Simulation summary

CsK(H6TeO6)(SO4) (space group P21/c) | r2SCAN | S quadrupolar coupling constant CQ (absolute value): 0.986 MHz | highest ν_NQR(S): 0.559 MHz